DFT results

Interstitial Pt in As2Se3 [C2/m] was studied in HSE, where its distance from the Pt atom to its nearest neighbour, As (charge +2) equals 2.32 Å, its distance from the Pt atom to its nearest neighbour, As (charge 0) equals 2.37 Å and its distance from the Pt atom to its nearest neighbour, Se (charge -2) equals 2.42 Å.